DFT results

With r2SCAN+D3(BJ), we obtain for a neutral vacant Te site (site 1 of 3) in Hf5Se7Te3 [Cm] (30-atom supercell, referenced to the pure elements) an E_form of 3.3 eV. Calculations on a neutral vacant La site in B2CoLaRu [I-4m2] (25-atom supercell, referenced to the pure elements) with HSE06 (remark: doubtful: it includes the strain energy of another functional's geometry) yield an E_form of 4.3 eV. With LDA, we obtain for neutral F at an interstitial site in Ge9Si2Sn [P-4m2] (48-atom supercell, referenced to the pure elements) (remark: doubtful: it includes the strain energy of another functional's geometry) an E_form of -2.3 eV. Calculations on a neutral vacant Cl site in AgClCs2 [Cmcm] (40-atom supercell, referenced to the pure elements) with LDA (remark: doubtful: it includes the strain energy of another functional's geometry) yield an E_form of 4.5 eV.